First-principles data

According to LDA (VWN), Fe$_{6}$GaGe in Fm$\bar{3}$m, No. 225 (remark: doubtful: it includes the strain energy of another functional's geometry) has an enthalpy of mixing ΔH$_{mix}$ from the Pm$\bar{3}$m end members Fe$_{3}$Ge and Fe$_{3}$Ga of -12.65 meV/atom.